We ran vdW-DF2 on the (001) surface of TiCuSb in I4/mmm (13.4 Å film) and found that its WF is 4.23 eV.
When a film, in (010) orientation, of VMo$_2$ (slab thickness ca. 11 Å, Miller indices {110} in the underlying cubic lattice, Cr substitution at the outermost V positions) is calculated with HSE06, the calculated bandgap is 0.00 eV.
We ran GW (G₀W₀@r²SCAN) on Te substituting for S (site 2 of 2) in Sn2S3Se in C2 (1 in 18) and found that its calculated widest DOS gap near the Fermi level E$_F$ is 2.772 eV and its calculated energy gap between occupied and unoccupied states is 2.772 eV.
When the (10$\bar{1}$0) surface of BaAu$_5$ in #191 (4.0 Å thick) is calculated with r2SCAN, the WF is 4.70 eV.
When Na substituting for Zr (17-fold site) in Zr5CSb3 in P63/mcm (1 in 20) is calculated with HSE06, the ΔE$_{sub}$ is 2.01 eV.
We ran HSE06+D3(BJ) on the neutral Ar interstitial in LiH$_3$NI in #4 (48-atom host supercell) and found that its calculated widest DOS gap near the Fermi level E$_F$ is 5.113 eV and its calculated energy gap between occupied and unoccupied states is 5.113 eV.
When strontium at the rubidium position (SrRb) in vacancy-ordered double perovskite Rb2PtCl6 (site fraction 1/8) is calculated with HSE06 (remark: doubtful), the total spin moment per cell is 0.250 Bohr magnetons and the largest single-site spin moment (m$_{max}$) is 0.037 Bohr magnetons.
When ZrNiCu$_4$ in #216 is calculated with PBEsol, the DOS within ~0.4 eV of E$_F$ is 0.498 states/eV per atom, the Hill shear modulus is 67.46 GPa, the Young's modulus E in the Hill approximation is 178.7 GPa, the elastic constant C$_{11}$ is 262.6 GPa, the elastic constant C$_{12}$ is 123.6 GPa and the elastic constant C$_{44}$ is 66.12 GPa.